{"formula": "(011) AuCu II surface", "xc": "r²SCAN", "work function [eV]": 4.79}
{"formula": "C6HfTa5", "sg": "C2/m, No. 12", "case": "single molybdenum impurity atom", "xc": "r²SCAN", "dissolution energy of molybdenum [eV]": 0.19, "enthalpy of solution of Mo at saturation [eV]": 0.51, "volume change per Mo solute atom [Å^3]": -1.1}
{"formula": "BiO2Y2", "sg": "I4/mmm, No. 139", "case": "face: (1 0 0)", "xc": "r²SCAN", "surface energy of the most stable (100) termination [J/m²]": 0.84, "work function Φ of the (100) surface (lowest-energy termination) [eV]": 3.51}
{"formula": "Y3Zr2Sb3", "sg": "P63/mcm", "case": "(10-11) surface", "xc": "r²SCAN+rVV10", "surface energy [J/m²]": 1.53}
{"formula": "CdInSbTe", "sg": "R3m", "case": "(01-15) surface", "xc": "r²SCAN+rVV10", "remark": "may be polar", "surface energy [J/m²]": 0.60}
{"formula": "Ag2CdIn", "sg": "Pmm2, No. 25", "xc": "r²SCAN", "ρ [g/cc]": 9.48, "E_compound − E_competing phases [meV/atom]": 18, "atomisation energy per atom [eV per atom]": 2.35, "electronic density of states at the Fermi level N(EF) [per eV per atom]": 0.25}
{"formula": "(11-20) Ga2MgPt2 surface", "sg": "P-3m1, No. 164", "xc": "r²SCAN", "work function [eV]": 4.33}
{"formula": "Cu6O8Zn", "sg": "Fm-3m, No. 225", "xc": "r²SCAN", "remark": "the magnetic order is undecided", "highest magnetic moment on any atom [μ_B]": 0.46, "magnetisation μ0M [T]": 0.12, "unsigned degree of spin polarisation at EF [%]": 51, "energy change from FM to the most stable non-FM ordering [meV per magnetic atom]": -10}
{"formula": "(111) Ag2CaIn surface", "sg": "Fm-3m, No. 225", "xc": "r²SCAN", "surface energy [J/m²]": 0.76}
{"formula": "RbSbSe2", "sg": "P-1, No. 2", "xc": "r²SCAN", "volume per atom [A^3/atom]": 34.0}
{"formula": "B32 InLi", "xc": "GGA-PBEsol", "bulk elastic modulus [GPa]": 38, "measured": "bulk modulus 39 GPa (NaTl type)"}
{"formula": "wolframite-type manganese molybdate", "xc": "r²SCAN+U", "O vacancy formation energy E_vac at the surface [eV]": 3.75}
{"formula": "Pd12Sn3Ta", "sg": "P4/mmm, No. 123", "xc": "r²SCAN", "ρ [g/cc]": 11.89, "E_compound − E_competing phases [meV/atom]": 0, "atomisation energy per atom [eV per atom]": 4.67, "electronic density of states at the Fermi level N(EF) [per eV per atom]": 0.16}
{"formula": "Ag24P23ReS24", "sg": "Cm, No. 8", "xc": "r²SCAN", "remark": "the magnetic order is undecided", "highest magnetic moment on any atom [μ_B]": 0.82, "magnetisation μ0M [T]": 0.02, "energy change from FM to the most stable non-FM ordering [meV per magnetic atom]": 0.0}
{"formula": "(0001) GeMg2Pt surface", "sg": "P63/mmc, No. 194", "xc": "r²SCAN", "adsorption energy of intact N2 (r²SCAN) [eV]": -0.42}
{"formula": "silver antimony selenide", "sg": "R-3m, No. 166", "xc": "r²SCAN", "magnetization M [Bohr magnetons per atom]": 0.00}